Computed values

With r2SCAN, we obtain for PtCu₂Al (P4/mmm) a D_calc of 11.15 g cm⁻³, an average distance from each atom to its closest neighbor of 2.596 Å, a lattice constant a of 3.671 Å, a c-axis lattice parameter of 3.860 Å and a mean bond length between the Pt site and its 12 nearest neighbours of 2.641 Å.
Calculations on Nb₈Tl (Fmmm) with r2SCAN yield a D_calc of 9.451 g cm⁻³, an average distance from each atom to its closest neighbor of 2.829 Å, a lattice constant a of 4.689 Å, a cell parameter along the b axis of 9.976 Å, a c-axis lattice parameter of 14.24 Å and a mean bond length between the Tl site and its 14 nearest neighbours of 3.084 Å.
With PBEsol, we obtain for B1 lead selenide ((110) plane strained biaxially by -2.4%) a D_calc of 8.620 g cm⁻³, an average distance from each atom to its closest neighbor of 2.978 Å, a shortest Se–neighbor distance in the first coordination shell of 2.978 Å, a distance from Se to its farthest first-shell neighbor of 3.044 Å and a lattice strain perpendicular to the (110) planes of 1.836 %. Measurements on unstrained PbSe (cubic, Fm-3m) find a density of 8.15 g/cm³.
With r2SCAN, we obtain for Na₂HgBr₃Cl (Amm2) a D_calc of 4.304 g cm⁻³, an average distance from each atom to its closest neighbor of 2.761 Å, a lattice constant a of 4.161 Å, a cell parameter along the b axis of 11.37 Å, a c-axis lattice parameter of 8.514 Å and a mean interatomic distance between bromine and its 4 nearest neighbouring atoms of 2.920 Å.
Calculations on In₄GaN₄Sb (R3m) with r2SCAN yield a D_calc of 6.506 g cm⁻³, an average distance from each atom to its closest neighbor of 2.158 Å, a lattice constant a of 3.405 Å, a c-axis lattice parameter of 53.91 Å and a mean bond length between the N site and its 4 nearest neighbours of 2.108 Å.
With PBEsol, we obtain for ZrAgSn (F4̄3m) a D_calc of 7.926 g cm⁻³, an average distance from each atom to its closest neighbor of 2.786 Å, a lattice constant a of 6.434 Å and a mean bond length between the Zr site and its 4 nearest neighbours of 2.786 Å.
With r2SCAN, we obtain for Mg6SnAl (P4/mmm) a D_calc of 2.826 g cm⁻³, an average distance from each atom to its closest neighbor of 3.080 Å, a lattice constant a of 4.414 Å, a c-axis lattice parameter of 8.792 Å and a mean bond length between the Sn site and its 12 nearest neighbours of 3.150 Å.
With PBEsol, we obtain for CaH4O2Br2 (C2/m) a D_calc of 2.344 g cm⁻³, an average distance from each atom to its closest neighbor of 1.422 Å, a lattice constant a of 9.701 Å, a cell parameter along the b axis of 9.049 Å, a c-axis lattice parameter of 4.223 Å and an interaxial angle β in the conventional cell of 115.6 degrees.
Calculations on Rb₂ZrCl₆ (rubidium hexachlorozirconate) (P3̄m1) with r2SCAN yield a D_calc of 3.015 g cm⁻³, an average distance from each atom to its closest neighbor of 2.720 Å, a lattice constant a of 7.151 Å, a c-axis lattice parameter of 5.905 Å and a mean bond length between the Zr site and its 6 nearest neighbours of 2.474 Å. Experimentally, Rb2ZrCl6 (Fm-3m) has a density of 2.94 g/cm³ (298 K).
With r2SCAN, we obtain for KAgAlF₆ (C2) a D_calc of 3.372 g cm⁻³, an average distance from each atom to its closest neighbor of 1.936 Å, a lattice constant a of 5.621 Å, a cell parameter along the b axis of 9.238 Å, a c-axis lattice parameter of 5.464 Å and an interaxial angle β in the conventional cell of 91.69 degrees.
Calculations on SnSb2O6 (C2/c) with r2SCAN yield a D_calc of 6.613 g cm⁻³, an average distance from each atom to its closest neighbor of 1.974 Å, a lattice constant a of 17.19 Å, a cell parameter along the b axis of 4.852 Å, a c-axis lattice parameter of 5.517 Å and an interaxial angle β in the conventional cell of 90.79 degrees.
With PBEsol, we obtain for CaTiIrIn (F4̄3m) a D_calc of 9.208 g cm⁻³, an average distance from each atom to its closest neighbor of 2.849 Å, a lattice constant a of 6.580 Å and a mean bond length between the Ca site and its 8 nearest neighbours of 2.849 Å.
Calculations on PtAsTe (Pmn2₁) with r2SCAN yield a D_calc of 9.845 g cm⁻³, an average distance from each atom to its closest neighbor of 2.591 Å, a lattice constant a of 4.053 Å, a cell parameter along the b axis of 5.231 Å, a c-axis lattice parameter of 6.327 Å and a mean bond length between the As site and its 4 nearest neighbours of 2.595 Å.
With r2SCAN, we obtain for L12 CrPt₃ ((001) plane strained biaxially by -1.5%) a D_calc of 18.14 g cm⁻³, an average distance from each atom to its closest neighbor of 2.714 Å, a shortest Cr–neighbor distance in the first coordination shell of 2.714 Å, a distance from Cr to its farthest first-shell neighbor of 2.757 Å and a lattice strain perpendicular to the (001) planes of 1.626 %.
Calculations on Ba2GeAl (R3m) with PBEsol yield a D_calc of 4.194 g cm⁻³, an average distance from each atom to its closest neighbor of 2.937 Å, a lattice constant a of 4.329 Å, a c-axis lattice parameter of 27.39 Å and a mean bond length between the Ge site and its 3 nearest neighbours of 2.556 Å.
With r2SCAN, we obtain for TiMo₂NbC₄ (Pmm2) a D_calc of 7.530 g cm⁻³, an average distance from each atom to its closest neighbor of 2.173 Å, a lattice constant a of 3.096 Å, a cell parameter along the b axis of 4.371 Å, a c-axis lattice parameter of 6.205 Å and a mean bond length between the Mo site and its 6 nearest neighbours of 2.191 Å.
Calculations on Ti₄NiAg (Cmmm) with r2SCAN yield a D_calc of 6.264 g cm⁻³, an average distance from each atom to its closest neighbor of 2.753 Å, a lattice constant a of 4.137 Å, a cell parameter along the b axis of 11.05 Å, a c-axis lattice parameter of 4.154 Å and a mean bond length between the Ni site and its 12 nearest neighbours of 2.815 Å.
Calculations on TiAl₂Si (Cmcm) with r2SCAN yield a D_calc of 3.527 g cm⁻³, an average distance from each atom to its closest neighbor of 2.537 Å, a lattice constant a of 3.661 Å, a cell parameter along the b axis of 9.067 Å, a c-axis lattice parameter of 7.371 Å and a mean bond length between the Ti site and its 13 nearest neighbours of 2.900 Å.
Calculations on WPtAu (I4mm) with r2SCAN yield a D_calc of 19.91 g cm⁻³, an average distance from each atom to its closest neighbor of 2.740 Å, a lattice constant a of 2.812 Å, a c-axis lattice parameter of 12.15 Å and a mean bond length between the Au site and its 12 nearest neighbours of 2.876 Å.
Calculations on Ba₄N₂FI (R3̄m) with r2SCAN yield a D_calc of 5.516 g cm⁻³, an average distance from each atom to its closest neighbor of 2.916 Å, a lattice constant a of 4.105 Å, a c-axis lattice parameter of 44.75 Å and a mean bond length between the I site and its 6 nearest neighbours of 3.639 Å.
Calculations on BaSrO2 (P4/mmm) with r2SCAN yield a D_calc of 5.504 g cm⁻³, an average distance from each atom to its closest neighbor of 2.684 Å, a mean interatomic distance between barium and its 6 nearest neighbouring atoms of 2.686 Å and a mean interatomic distance between strontium and its 6 nearest neighbouring atoms of 2.686 Å.
Calculations on PtRhCuAl₃ (Pmm2) with r2SCAN yield a D_calc of 7.571 g cm⁻³, an average distance from each atom to its closest neighbor of 2.466 Å, a lattice constant a of 3.994 Å, a cell parameter along the b axis of 3.995 Å, a c-axis lattice parameter of 6.082 Å and a mean bond length between the Rh site and its 10 nearest neighbours of 2.758 Å.
Calculations on BaFe₂PAs (Fmm2) with r2SCAN yield a D_calc of 6.341 g cm⁻³, an average distance from each atom to its closest neighbor of 2.442 Å and a mean interatomic distance between barium and its 22 nearest neighbouring atoms of 3.656 Å.
With r2SCAN, we obtain for TaTi₃C₂Si₂ (Pmm2) a D_calc of 6.084 g cm⁻³, an average distance from each atom to its closest neighbor of 2.277 Å, a lattice constant a of 3.001 Å, a cell parameter along the b axis of 5.693 Å, a c-axis lattice parameter of 6.465 Å and a mean bond length between the Ta site and its 2 nearest neighbours of 2.165 Å.